Simulation summary

Within r²SCAN+rVV10, (001)-oriented polar orthorhombic Hf₀.₅Zr₀.₅O₂ (space group Pca2_1) between short-circuited (110)-oriented tungsten electrodes (8 cation planes thick, ordered alloy, bcc W strained to fit the film, abrupt single-domain model, polarization counted from cubic fluorite, with Al in place of all the outermost cations and 1/2 O removed for each outermost cation at its top interface, polarized toward the top interface, at the interface that the polarization points toward) (remark: not checked against measurements; the film reconstructed here) is found to have a density of atomic contacts across the interface between film-side O and electrode-side W of 6.3 per nm², a minimum distance between O in the film and W in the electrode of 2.03 angstrom, an average O–W contact length (O in the film, W in the electrode) of 2.10 angstrom, a density of atomic contacts across the interface between film-side Al and electrode-side W of 20.2 per nm², a minimum distance between Al in the film and W in the electrode of 2.58 angstrom and an average Al–W contact length (Al in the film, W in the electrode) of 3.03 angstrom.
an m-phase (P21/c) HfO₂(001) capacitor with W(110) top and bottom electrodes shorted together (8 cation planes thick, clamped to the polar phase's lattice, twofold axis a along the polar phase's long axis, bcc W strained to fit the film, abrupt single-domain model, at the narrower of its two interfaces) was studied in r²SCAN+rVV10 (remark: not checked against measurements; the film reconstructed here), where its density of atomic contacts across the interface between film-side O and electrode-side W equals 11.5 per nm², its minimum distance between O in the film and W in the electrode equals 2.04 angstrom, its average O–W contact length (O in the film, W in the electrode) equals 2.16 angstrom, its density of atomic contacts across the interface between film-side Hf and electrode-side W equals 30.6 per nm², its minimum distance between Hf in the film and W in the electrode equals 2.80 angstrom and its average Hf–W contact length (Hf in the film, W in the electrode) equals 3.47 angstrom.